HSE run on β-Ga2O3 (C2/m), Na on Ga's site, site 4i at 0.34 0 0.19 finished: 300 K emission peak width (FWHM) for capture of a CBM electron by the -1 charge state = 0.68 eV
r²SCAN run on wurtzite InN (P63mc), (10-10) surface, ending in InN over InN finished: surface energy per unit area = 1.45 J/m²
r²SCAN run on indium fluoride (InF2) (No. 15), (111) slab, terminated by F over F and F finished: surface energy per unit area = 0.42 J/m²
HSE run on periclase (MgO), nearest-neighbor V(O)–Ti(Mg) pair (remark: Ti_Mg–v_O(+4) may not be converged) finished: (4+/3+) charge transition level above the VBM = 1.58 eV, (4+/3+) charge transition level below the CBM = 4.96 eV